With MVS, we obtain for cubic LiTaIrGa [No. 216] an electron effective mass of 0.42 m_e. With r²SCAN, we obtain for tetragonal AlB2N2P [No. 119] an electron effective mass of 0.35 m_e. With r2SCAN+rVV10, we obtain for tetragonal Na2TaSBr5 [No. 107] (remark: doubtful) an electron effective mass of 0.98 m_e. With HLE17, we obtain for In5Al3P8 [R3m] an electron effective mass of 0.14 m_e. With r²SCAN, we obtain for monoclinic CdZn3S3Te [No. 8] an electron effective mass of 0.17 m_e. With r²SCAN, we obtain for trigonal Mg2CdZn3S6 [No. 156] an electron effective mass of 0.26 m_e. With r²SCAN, we obtain for monoclinic SnHfSi2O8 [No. 12] an electron effective mass of 0.43 m_e. Calculations on KMgBiBr6 [P312] with HLE17 yield an electron effective mass of 1.66 m_e.